First-principles data

DFT-PBE run on zinc-blende Si0.5Ge0.5 finished: longitudinal speed of sound in a polycrystal = 6.245 km/s, transverse speed of sound in a polycrystal = 3.834 km/s, elastic Debye temperature = 450.0 K
PET-OMat-S (machine-learned potential) run on Ge5C3 [#215] finished: longitudinal speed of sound in a polycrystal = 6.577 km/s, transverse speed of sound in a polycrystal = 3.973 km/s, elastic Debye temperature = 533.6 K
DFT-PBEsol run on MgZnGa4O8 [F-43m] finished: longitudinal speed of sound in a polycrystal = 7.133 km/s, transverse speed of sound in a polycrystal = 3.750 km/s, elastic Debye temperature = 571.5 K
DFT-PBEsol run on Ga3B3As5N [P31m] finished: longitudinal speed of sound in a polycrystal = 6.199 km/s, transverse speed of sound in a polycrystal = 3.725 km/s, elastic Debye temperature = 487.8 K
DFT-r2SCAN run on c-BN finished: longitudinal speed of sound in a polycrystal = 16.30 km/s, transverse speed of sound in a polycrystal = 10.73 km/s, elastic Debye temperature = 1936 K [measured: longitudinal speed of sound 16420 m/s (zinc blende, average calculated from measured elastic moduli), transverse speed of sound 11200 m/s (zinc blende, orientational average, inelastic X-ray scattering), Debye temperature 1700 K (zincblende)]
MACE-MPA-0 (machine-learned potential) run on In2Ga2Al2SbAs5 [C2] finished: longitudinal speed of sound in a polycrystal = 4.416 km/s, transverse speed of sound in a polycrystal = 2.353 km/s, elastic Debye temperature = 262.5 K
PET-OMat-S (machine-learned potential) run on In2GaAl2Sb5 [#8] finished: longitudinal speed of sound in a polycrystal = 3.878 km/s, transverse speed of sound in a polycrystal = 2.177 km/s, elastic Debye temperature = 225.9 K